Calculated properties

[ωB97M-V/SMD//B3LYP-D4] second transition state in the aqueous cleavage of the Sn-N bond of Sn(OH)3-NHSn(OH)3 (a cluster model of the oxidised surface of a nitride of Sn) by F⁻, 3 further explicit waters, etchant at 1 mol/L, a path on which the metal first binds the new group; at this point: Sn-N breaks: Wiberg bond index of the Sn–N bond to the leaving group = 0.06